Pm-3m LaB6(111) on C2/c CaGa4O7(110) was studied in r²SCAN+rVV10 (remark: this method failed a lab check: work of separation), where its work of separation (WoS) equals 1.46 J m-2. Within r²SCAN+rVV10, C2/c YNbO4(010) on C2/c Ta2O5(111) is found to have a work of separation (WoS) of 1.17 J m-2, a shortest interatomic distance across the interface of 2.05 Å and an interface dipole Δ of 0.01 eV. Within r²SCAN+rVV10, Pd(001) on Si2N2O(010) (sinoite structure) (remark: this method failed its lab check) is found to have an interfacial cleavage energy of 2.16 J m-2, a work of adhesion Wad (at most 2γ_metal) of 2.16 J m-2 and an equilibrium wetting angle θeq of 88 degrees. Nb (110) [Im-3m] on an InSbS3 (001) [Pnma] substrate was studied in r²SCAN+rVV10 (remark: this method failed a lab check: work of separation), where its work of separation (WoS) equals 2.98 J m-2. Nb (110) [Im-3m] on a Co2MnSi (110) [Fm-3m] substrate was studied in r²SCAN+rVV10, where its work of separation (WoS) equals 4.60 J m-2, its shortest interatomic distance across the interface equals 2.54 Å and its contact potential difference equals 0.00 eV. Within r²SCAN+rVV10, the GeO2 (101) (rutile type)–Pt3Sn (111) interface (remark: this method failed a lab check: a work of adhesion's change between two substrates) is found to have an interfacial cleavage energy of 1.47 J m-2, a work of adhesion Wad (at most 2γ_metal) of 1.47 J m-2 and an equilibrium wetting angle θeq of 98 degrees. RbLaS2 (10-14) [R-3m] on a ScAlN2 (100) [Pmc2_1] [wurtzite (11-20)] substrate was studied in r²SCAN+rVV10, where its work of separation (WoS) equals 0.86 J m-2, its shortest interatomic distance across the interface equals 2.39 Å and its interface dipole Δ equals 0.52 eV. P-6m2 NbN(10-10) on Pnma NiSi(111) was studied in r²SCAN+rVV10, where its work of separation (WoS) equals 2.44 J m-2, its shortest interatomic distance across the interface equals 1.77 Å and its contact potential difference equals 1.08 eV. Within r²SCAN+rVV10, Zr(0001) on PbWO4(101) (scheelite structure) (remark: the interface didn't stay intact; this method failed its lab check) is found to have an interfacial cleavage energy of 2.87 J m-2, a work of adhesion Wad (at most 2γ_metal) of 2.87 J m-2 and an equilibrium wetting angle θeq of 62 degrees. Within r²SCAN+rVV10, Sr3Sn2O7 (100) [Cmcm] on a PbZrO3 (001) [Pbam] substrate is found to have a work of separation (WoS) of 2.76 J m-2, a shortest interatomic distance across the interface of 2.07 Å and an interface dipole Δ of -1.12 eV. CaIn2P2 (0001) [P6_3/mmc] on a La2O3 (0001) [P-3m1] substrate was studied in r²SCAN+rVV10, where its work of separation (WoS) equals 0.74 J m-2, its shortest interatomic distance across the interface equals 3.25 Å and its interface dipole Δ equals 0.45 eV. the CuAl2-structured Ni2B (112)–K (110) interface was studied in r²SCAN+rVV10, where its interfacial cleavage energy equals 1.42 J m-2, its work of adhesion Wad (at most 2γ_metal) equals 0.26 J m-2, its equilibrium wetting angle θeq equals 0 degrees and its equilibrium interface separation deq equals 2.00 Å. Within r²SCAN+rVV10, NbTe2 (20-1) [C2/m] on a Ge2ON2 (110) [Cmc2_1] substrate (remark: this method failed a lab check: work of separation) is found to have a work of separation (WoS) of 0.49 J m-2. CaCd2P2 (0001) [P-3m1] on a SnSe2 (0001) [P-3m1] substrate was studied in r²SCAN+rVV10, where its work of separation (WoS) equals 0.44 J m-2, its shortest interatomic distance across the interface equals 2.94 Å and its interface dipole Δ equals -0.86 eV. PbSe (100) [Fm-3m] on an AlF3 (01-12) [R-3c] substrate was studied in r²SCAN+rVV10, where its work of separation (WoS) equals 0.22 J m-2, its shortest interatomic distance across the interface equals 2.84 Å and its interface dipole Δ equals -0.06 eV. Al (111) [Fm-3m] on a GaSb (110) [F-43m] substrate was studied in r²SCAN+rVV10 (remark: this method failed a lab check: work of separation), where its work of separation (WoS) equals 0.88 J m-2. double-layer NbOsTe4 was studied in r²SCAN+rVV10 (remark: this method failed a lab check: work of separation), where its reversible work of separation per unit interface area equals 0.382 J m-2. Within r²SCAN+rVV10, I4/mmm Ba2SnO4(001) on P-4m2 InGaAs2(001) [zincblende (100)] is found to have a work of separation (WoS) of 1.00 J m-2, a shortest interatomic distance across the interface of 1.92 Å and an interface dipole Δ of -3.00 eV. Within r²SCAN+rVV10, LaNbO4 (110) [C2/c] on a RuSb2 (010) [Pnnm] substrate is found to have a work of separation (WoS) of 0.39 J m-2, a shortest interatomic distance across the interface of 2.91 Å and an interface dipole Δ of -0.71 eV. Within r²SCAN+rVV10, double-layer TaSe2I2 (remark: this method failed a lab check: work of separation) is found to have a reversible work of separation per unit interface area of 0.221 J m-2. VTc (111) [Pm-3m] on a LuNbO4 (010) [C2/c] substrate was studied in r²SCAN+rVV10 (remark: this method failed a lab check: work of separation), where its work of separation (WoS) equals 1.67 J m-2. Pm-3m SrMg(100) on P4/nmm ZrSiSe(001) was studied in r²SCAN+rVV10, where its work of separation (WoS) equals 1.26 J m-2, its shortest interatomic distance across the interface equals 3.00 Å and its contact potential difference equals -2.18 eV. WN (10-10) [P-6m2] on a Co2MnSn (100) [Fm-3m] substrate was studied in r²SCAN+rVV10, where its work of separation (WoS) equals 4.00 J m-2, its shortest interatomic distance across the interface equals 2.06 Å and its contact potential difference equals 0.80 eV. Fd-3m ScNi2(100) on C2/m HgCdO2(11-1) was studied in r²SCAN+rVV10 (remark: this method failed a lab check: work of separation), where its work of separation (WoS) equals 4.05 J m-2.